First-principles data

We ran optB88-vdW on ordered Zr₀.₅Ti₀.₅Ge₀.₅Si₁.₅ (No. 5) (remark: doubtful: it includes the strain energy of another functional's geometry) and found that its formation energy from the elements is -0.41 eV per atom. When ZnCdSSe (Cm) is calculated with r2SCAN meta-GGA, the formation energy from the elements is -0.84 eV per atom.